Computed values

| compound | space group | case | functional | computed VBM–CBM gap [eV] |
|---|---|---|---|---|
| Sr₉Cd₄Bi₉ | No. 55 | +2% biaxial strain in the (010) plane | HISS | 0.0 |
| arsenic trichloride (AsCl₃) | No. 148 | at 4 GPa | N12 | 3.5 |